First-principles data

* 2H-WS2 [P6_3/mmc, #194], W monovacancy neighboring a H interstitial (V_W–H_i), 2H polytype, at the measured lattice, charge 0, Cs symmetry: DFT-PBEsol H-S bond distance at the defect site 1.376 angstrom